Computed values

[RPBE on r2SCAN+rVV10 geometries] single Ru atom on suspended monolayer h-BN with a six-atom nanopore (one ring missing), 6 rim atoms each saturated by one H (remark: the same calculation in r2SCAN+rVV10 missed its lab check; the atom pulls one of the sheet's from its place): ETS (through-sheet penetration, free atom = 0) = -0.95 eV, energy relative to an adatom on the pristine sheet at the transition state for passing through = -0.60 eV
[r²SCAN] amorphous indium zinc oxide with an atomic In:Zn ratio of 1:3, Zn atom (bonded to 4 O; 3.35 Å from the defect) at interstitial H (charge -1; as H on metal; nearest metals Zn at 1.6 Å, Zn at 1.8 Å, Zn at 1.8 Å, Zn at 2.5 Å and Zn at 3.3 Å) (remark: not checked against measurements; a learned potential made the glass; usually not the lowest form at this charge; without the cell's charged background, about 0.2 eV higher per unit of positive charge; with the core hole its sign may differ): initial-state chemical shift of the Zn 1s binding energy from its mean in the defect-free film = 0.02 eV, initial-state Zn 1s core-level binding energy shift relative to the same atom in the defect-free structure = -0.18 eV